Computed values

Ca2PdAu3Cd2 (P3m1); vdW-DF3-opt2; mean density of states in a window of roughly ±0.2 eV centred on EF 0.371 states/eV per atom
AgAuNiSn (P3m1), at a pressure of 5 GPa; GGA-PBEsol; mean density of states in a window of roughly ±0.2 eV centred on EF 0.398 states/eV per atom
cubic BaMoO₃; PBEsol+SOC; mean density of states in a window of roughly ±0.2 eV centred on EF 0.382 states/eV per atom
1T-TiTe₂; TASK; mean density of states in a window of roughly ±0.2 eV centred on EF 0.361 states/eV per atom; mean Fermi speed 3.935 10⁵ m/s
Mg₂PtAl (P6₃/mmc); DFT-LDA; mean density of states in a window of roughly ±0.2 eV centred on EF 0.281 states/eV per atom
YFeIrSi₂ (I-4m2), biaxially strained by +2% in the (001) plane, cell otherwise fixed; r2SCAN+rVV10; mean density of states in a window of roughly ±0.2 eV centred on EF 0.396 states/eV per atom; E(ε) − E(0) 15.77 meV atom⁻¹; average in-plane normal stress (+ tensile, − compressive) 7.827 GPa
HfTi3P2 (I4mm); MS-PBEl; mean density of states in a window of roughly ±0.2 eV centred on EF 0.522 states/eV per atom
GeSi₂C₂ (R3m), constrained to the SnSi₂C₂ lattice; r2SCAN+rVV10; mean density of states in a window of roughly ±0.2 eV centred on EF 0.111 states/eV per atom
Ag5Pd3 (P2/m), on the lattice of Ag5Cu3; AM05; mean density of states in a window of roughly ±0.2 eV centred on EF 0.382 states/eV per atom
Hf₂Ti₂IrCu (P4/mmm), under biaxial strain of -1.2% in the (001) plane; HSE06 hybrid DFT; mean density of states in a window of roughly ±0.2 eV centred on EF 0.353 states/eV per atom
Y2OsNiGe4 (Amm2); DFT-LDA; mean density of states in a window of roughly ±0.2 eV centred on EF 0.539 states/eV per atom
Ru₅RhPt₂ (P3m1), ε_[11-20] = +0.75%, uniaxial; mBEEF; mean density of states in a window of roughly ±0.2 eV centred on EF 1.000 states/eV per atom
Pb5Bi2OSe (P4/mmm); SG4; mean density of states in a window of roughly ±0.2 eV centred on EF 0.246 states/eV per atom; Hill-averaged shear modulus GH 16.46 GPa; polycrystalline Young's modulus (Hill) 44.68 GPa; single-crystal elastic constant C11 86.14 GPa; single-crystal elastic constant C12 31.58 GPa; single-crystal elastic constant C13 31.60 GPa
YFe2C6 (P-31m); r2SCAN meta-GGA (remark: doubtful: the cell's symmetry or starting geometry may have kept it from a lower structure); mean density of states in a window of roughly ±0.2 eV centred on EF 0.473 states/eV per atom
Au₃Ga₃Se₄Te₂, nanosheet, constrained to the In₃Ga₃Se₄Te₂ lattice; PBEsol+D3(BJ); mean density of states in a window of roughly ±0.2 eV centred on EF 0.334 states/eV per atom
MgLa2NiIn (P4/mmm), +4.5% shear strain between [110] and [001]; GGA-PBEsol; mean density of states in a window of roughly ±0.2 eV centred on EF 0.829 states/eV per atom; E(ε) − E(0) 3.791 meV atom⁻¹; shear component of the stress tensor 0.992 GPa
Pt₂Pd₂Ni₅ (C2/m); OFR2; mean density of states in a window of roughly ±0.2 eV centred on EF 1.373 states/eV per atom; electron spin polarization in an energy window around EF -68.21 %; maximum spin magnetic moment on a single atom 0.822 Bohr magnetons
Au3Cu (Pmmn), +0.8% biaxial strain in the (001) plane; r2SCAN meta-GGA; mean density of states in a window of roughly ±0.2 eV centred on EF 0.296 states/eV per atom; E(ε) − E(0) 1.161 meV atom⁻¹; average in-plane normal stress (+ tensile, − compressive) 1.166 GPa
VWB₄ (Pmmm), ε_[100] = +2%, uniaxial; MS-PBEl; mean density of states in a window of roughly ±0.2 eV centred on EF 0.402 states/eV per atom
B2 TiRu (Pm-3m); BEEF-vdW; mean density of states in a window of roughly ±0.2 eV centred on EF 0.279 states/eV per atom; mean Fermi speed 6.479 10⁵ m/s; Hill-averaged shear modulus GH 108.4 GPa; polycrystalline Young's modulus (Hill) 277.5 GPa; single-crystal elastic constant C11 408.6 GPa; single-crystal elastic constant C12 111.6 GPa
SnSi₄C (Imm2); GGA-PBEsol; mean density of states in a window of roughly ±0.2 eV centred on EF 0.243 states/eV per atom
V6GePb (Pm-3), at 6 GPa; optB88-vdW; mean density of states in a window of roughly ±0.2 eV centred on EF 1.528 states/eV per atom
Y₂W (I4/mmm); r2SCAN+SOC; mean density of states in a window of roughly ±0.2 eV centred on EF 1.336 states/eV per atom; mean Fermi speed 3.158 10⁵ m/s
RuI3 (P-31m); rVV10; mean density of states in a window of roughly ±0.2 eV centred on EF 1.107 states/eV per atom; electron spin polarization in an energy window around EF -26.80 %; Hill-averaged shear modulus GH 9.19 GPa; polycrystalline Young's modulus (Hill) 24.02 GPa; single-crystal elastic constant C11 48.59 GPa; single-crystal elastic constant C12 18.69 GPa
Zr₅Mn₃ (P4/mmm), constrained to the Ta₅Mn₃ lattice; GGA-PBEsol; mean density of states in a window of roughly ±0.2 eV centred on EF 0.904 states/eV per atom
ZrV₂CrC₄ (R3m), constrained to the ZrNb₂CrC₄ lattice; GGA-PBEsol; mean density of states in a window of roughly ±0.2 eV centred on EF 0.525 states/eV per atom; electron spin polarization in an energy window around EF 7.96 %; maximum spin magnetic moment on a single atom 1.824 Bohr magnetons
Hf₅Ga₂Si₃ (R-3m); r2SCAN meta-GGA; mean density of states in a window of roughly ±0.2 eV centred on EF 0.399 states/eV per atom
HfZr₂O (C2), at a pressure of 6 GPa; GGA-PBEsol; mean density of states in a window of roughly ±0.2 eV centred on EF 0.620 states/eV per atom
LuMn2Sn2 (I4/mmm), on the lattice of LuMn2Ge2; r2SCAN meta-GGA; mean density of states in a window of roughly ±0.2 eV centred on EF 0.744 states/eV per atom; electron spin polarization in an energy window around EF -11.58 %; maximum spin magnetic moment on a single atom 3.186 Bohr magnetons
Mo3Ru2Cu3 (R32); HSE06 hybrid DFT; mean density of states in a window of roughly ±0.2 eV centred on EF 0.433 states/eV per atom; Hill-averaged shear modulus GH 79.97 GPa; polycrystalline Young's modulus (Hill) 214.0 GPa; single-crystal elastic constant C11 351.4 GPa; single-crystal elastic constant C12 161.8 GPa; single-crystal elastic constant C13 162.6 GPa
CrB-type NbB (Cmcm), under biaxial strain of +3% in the (010) plane; GGA-PBEsol; mean density of states in a window of roughly ±0.2 eV centred on EF 0.234 states/eV per atom; mean Fermi speed 5.482 10⁵ m/s; E(ε) − E(0) 37.59 meV atom⁻¹; average in-plane normal stress (+ tensile, − compressive) 17.21 GPa
Os₂Fe₄GaSn (Amm2), under biaxial strain of +1.2% in the (010) plane; GGA-PBEsol; mean density of states in a window of roughly ±0.2 eV centred on EF 0.945 states/eV per atom; electron spin polarization in an energy window around EF -9.18 %; maximum spin magnetic moment on a single atom 2.261 Bohr magnetons; E(ε) − E(0) 3.801 meV atom⁻¹; average in-plane normal stress (+ tensile, − compressive) 3.932 GPa